Pt$_3$YP (No. 6), neutral missing platinum atom (VPt) (12-fold site), 30-atom cell, from the pure elements
functional: r2SCAN
formation energy: 1.74 eV

SnSi$_5$C$_6$ (No. 25), neutral missing tin atom (VSn), 48-atom cell
functional: HSE06
computed widest DOS gap near the Fermi level E$_F$: 1.643 eV
computed energy of the lowest unoccupied state relative to the highest occupied state: 1.643 eV
total spin magnetic moment of the cell: 2 μB
largest on-site spin moment: 0.495 μB

Sn$_2$Si$_5$ (No. 12)
functional: PBEsol
computed energy of the lowest unoccupied state relative to the highest occupied state: 0.020 eV

AlZnTi$_3$(001) surface (No. 63), 7.8 Å film
functional: HSE12
remark: doubtful: it includes the strain energy of another functional's geometry
surface energy per unit area: 2.00 J m-2

CdLi$_2$SiS$_4$(100) surface (No. 82), 5.6 Å film
functional: r2SCAN
surface energy per unit area: 0.51 J m-2

cesium silver iron chloride double perovskite
functional: EV93
remark: not the ground state
net magnetization: 0.50 μ_B/atom

HfAg3 (P4/nmm)
functional: PBEsol
bulk elastic modulus: 120 GPa

IrBa$_2$O$_6$ (No. 225), neutral missing barium atom (VBa), 72-atom cell, from the pure elements
functional: HSE06
remark: doubtful: it includes the strain energy of another functional's geometry
formation energy: 8.35 eV

Hg$_3$MgSeTe$_3$ (No. 25)
functional: MACE-MPA-0 (machine-learned potential)
formation energy per atom: -0.40 eV per atom

pyrolusite (manganese dioxide), neutral missing oxygen atom (VO), 24-atom cell
functional: PBEsol+DMFT
maximum long-time d-shell magnetic moment in the paramagnetic phase: 3.668 μB
highest instantaneous on-site magnetic moment of the d electrons: 3.794 μB

Nb$_4$TaCN$_4$ (No. 107)
functional: PBEsol
formation energy per atom: -1.06 eV per atom

η-Fe$_5$Si$_3$, substitutional beryllium impurity at the silicon site (BeSi), 1 in 12
functional: r2SCAN
cell length a: 6.709 Å
c: 4.642 Å
average nearest-neighbor distance at the 11-coordinate dopant site: 2.415 Å
volume change per atom: -0.417 %